1. 1T-SnSSe, phosphorus atom occupying a selenium lattice site, +0.75% (0001) epitaxial strain, dopant fraction 1/9: PBE+D3(BJ) (remark: doubtful: the moment doesn't fit the electron count, so bands are partly filled on this k-mesh) net magnetic moment of the simulation cell (spin only) 0.532 Bohr magnetons, maximum local spin moment 0.115 Bohr magnetons
2. monoclinic TiSnSe4 in C2/m: DFT-LDA (remark: doubtful: it includes the strain energy of another functional's geometry) ΔEf -0.7 eV per atom
3. monoclinic ScAlB2N4 in Pm: DFT-LDA (remark: doubtful) conduction-band effective mass 0.78 m0
4. tetragonal barium peroxide (001) surface in I4/mmm, film 10.1 angstroms in thickness: HSE06@PBE calculated E_gap 4.1 eV